non-crystalline Ga-Zn oxide of metal composition Ga:Zn = 2:1, Ga atom (bonded to 4 O; 3.74 Å from the defect) at an O vacancy holding one H (charge +1; as H on metal; the missing O was bonded to 2 Ga and 1 Zn; nearest metals Ga at 1.6 Å, Zn at 1.9 Å, Ga at 2.1 Å, Zn at 3.4 Å and Zn at 3.7 Å); r2SCAN meta-GGA (remark: not checked against measurements; a learned potential made the glass; without the cell's charged background, about 0.2 eV higher per unit of positive charge; with the core hole its sign may differ); Ga 1s binding energy shift in the initial-state approximation, relative to the Ga mean in the pristine film -0.21 eV; Ga 1s binding energy shift without final-state effects, relative to the same atom in the absence of the defect -0.29 eV